Calculated properties

Calculations on ZrIr₂Si₂ (P4/nmm) with DFT (r2SCAN) yield a formation energy of -1.0 eV/atom. Calculations on Ni₃Ir₅ (P4̄m2) with DFT (r2SCAN) yield a formation energy of 0.0 eV/atom. With DFT (r2SCAN), we obtain for rhombohedral GeTe a formation energy of 0.0 eV/atom. In the lab, GeTe (R3m) shows a formation enthalpy of -33.4 kJ/mol (298 K). Calculations on ordered Mg₀.₅Zn₀.₅O (I4₁/amd) with r²SCAN+rVV10 yield a formation energy of -2.3 eV/atom. Calculations on LuZr₂Te₆ (P3̄1m) with DFT-PBE yield a formation energy of -0.9 eV/atom. With HSE06+D3, we obtain for TaOF₂ (Cmmm) a formation energy of -2.8 eV/atom. With DFT (r2SCAN), we obtain for Ni2Pd2Bi3Sb (Pmm2) a formation energy of -0.2 eV/atom. Calculations on BaSbO₃ (Fm3̄m) with DFT (r2SCAN) yield a formation energy of -2.2 eV/atom.